Calculated properties

vdW-DF2 predicts that CsI2 (No. 12) has a V/N of 58 Å3/atom. MACE-MPA-0 (machine-learned potential) predicts that Au2InSi3 (No. 115) has a V/N of 20 Å3/atom. TM predicts that La2Co2AlSi (P4mm) has a V/N of 20 Å3/atom. RS-DDH gives Sr2HgO2Br2 (No. 12) a calculated energy band gap of 5.5 eV. PBEsol gives TaV2N3 (No. 155) a softest optical mode frequency at q = 0 (negative if unstable) of 296.5 cm^-1. HSE06+BSE gives MgAl2Se4 (No. 111) a real part of the complex refractive index at 589 nm with excitonic effects of 2.534. r2SCAN+SOC gives CaLa2Zn (P4/mmm) (-0.8% biaxial strain in the (100) plane) a calculated energy band gap of 0.0 eV. PBEsol predicts that Y4PSb3 (No. 65) has a ρ of 5.806 g/cm3, a mean nearest-neighbour distance of 2.943 Å, an a of 8.506 Å, a b of 11.98 Å, a length of lattice vector c of 4.219 Å and an average distance from the Y site to its 6 nearest neighbors of 2.997 Å. AM05 predicts that Hf2ZrTi6CN2 (No. 8) has a V/N of 15 Å3/atom. r2SCAN gives Mg2TiO4 (No. 164) (+4.5% shear deformation between [1-100] and [0001]) a mean nearest-neighbour distance of 1.883 Å, a minimum first-shell distance around Mg of 1.981 Å and a longest Mg–X distance (X = first-shell neighbor) of 2.273 Å. CHGNet 0.3.0 (machine-learned potential) gives stannite Cu2CdSnSe4 (I-42m) (-1.2% biaxial strain in the (100) plane) (remark: without LO-TO splitting) a highest optical phonon frequency at Γ of 148 cm^-1. PBEsol gives InAlBi2 (No. 59) a formation energy per atom of 0.1 eV per atom.